Simulation summary

CoTaTe4 (Pmn21), (001) surface, no spin by r2SCAN+rVV10 -> surface energy 0.20 J m⁻²
CaAlC (#166) by r2SCAN+rVV10 -> shear modulus 40 GPa, Young's modulus of elasticity 104 GPa
GaAlS3 (110) (#9) by r2SCAN+rVV10 (remark: may be polar) -> surface energy 0.66 J m⁻²
Ge3SiO8 (#113) by r²SCAN -> E_f -2.07 eV atom⁻¹
LiLa5Si4ON10 (#1) by r²SCAN -> calculated bandgap 2.73 eV
NbRh3 (P63/mmc), (0001) surface by r²SCAN -> surface energy 2.51 J m⁻²
NaAlThO4 (Pnma) by HSE06 -> V/N 14.5 Å3/atom
K2Hf6N3S6 (#162) by r²SCAN -> shear modulus 50 GPa, Young's modulus of elasticity 124 GPa
Cs4ICl3 (P4/mmm) by r2SCAN+rVV10 -> E_f -2.18 eV atom⁻¹
TaNbN2 (12-30) (#174) by r²SCAN -> surface energy 3.01 J m⁻²
K2PdSnS4 (I4/mcm), (100) surface by r2SCAN+rVV10 -> surface energy 0.37 J m⁻²
Nb (Pmma) by r²SCAN -> density 8.52 g/cm^3, decomposition energy (negative if stable) 36 meV/atom, E_coh per atom 6.40 eV atom⁻¹, DOS at E_F 1.17 per eV per atom [measured: Nb (Im-3m): density 8.56 g/cm³ (288 to 293 K), cohesive energy 175.2 kcal/mol (298 K)]
Ba7Sr6Hg(O2)14 (P-1) by DD-r2SCANH with spin-orbit coupling -> calculated bandgap 4.64 eV
Ag3TaS4 (#215) by HSE06 -> magnetic moment per atom 0.00 μ_B/atom
LuNi4 (#151) by r²SCAN -> lowest antisite pair formation energy 2.09 eV
CsSmMgSe3 (Cmcm) by HSE06 (remark: 4f levels left out) -> calculated E_g^dir 3.30 eV, calculated fundamental gap including spin–orbit effects 3.10 eV
HfTaN3 (Pnma) by r²SCAN -> shear modulus 155 GPa, Young's modulus of elasticity 395 GPa
NaCu2Sn (#166) by r2SCAN+rVV10 -> calculated bandgap 0.00 eV
LaPrHo2Sb2Se2 (#139), face: (0 0 1) by r²SCAN (remark: 100% if the elements aren't told apart) -> area fraction of the dominant facet family in the Wulff shape 65 %
RbBa3TaO6 (#167) by r²SCAN -> E_f -2.89 eV atom⁻¹
Ir5Si4 (110) (#2) by r²SCAN -> work function Φ 4.87 eV
Au5In (0001) (#155) by r2SCAN+rVV10 -> surface energy 1.02 J m⁻²
PbSb (#63) by r2SCAN+rVV10 -> magnetic moment per atom 0.00 μ_B/atom
Cs12Bi3CuO11 (#1) by HSE06 -> calculated E_g^dir 2.61 eV, calculated fundamental gap including spin–orbit effects 2.55 eV